At the DFT (PBE) level, IrPtSi2 (space group Pmm2) (remark: without LO-TO splitting) shows a highest optical phonon frequency at Γ of 375 cm⁻¹.